Calculated properties

an unsupported (112) nanosheet comprising 8 cationic layers of t-ZrO₂ (P42/nmc) (hkl in the 3.6 × 3.6 × 5.2 Å cell setting, 2×1 surface supercell, pristine surfaces) was studied in r²SCAN+rVV10 (remark: not checked against measurements; it may have no barrier to the lower form; only metastable), where its surface energy (mean of both faces) equals 1.91 J/m2, its energy relative to the bulk monoclinic (P21/c) phase equals 611.0 meV per cation, its energy above the lowest structure found for this film equals 30 meV per cation and its magnitude of the difference between its faces' vacuum levels equals 0.00 eV.